Calculated properties

compound & symmetry & theory & result \\
\hline
Zn$_{2}$AuZr & F$\bar{4}$3m, #216 & vdW-DF3-opt1 & N(E) within ~0.2 eV of E$_{F}$ 0.360 states/eV per atom; avg. Fermi velocity v$_{F}$ 6.317 10⁵ m/s \\
Nb4Al3 & P6/mmm & HSE & N(E) within ~0.2 eV of E$_{F}$ 0.620 states/eV per atom \\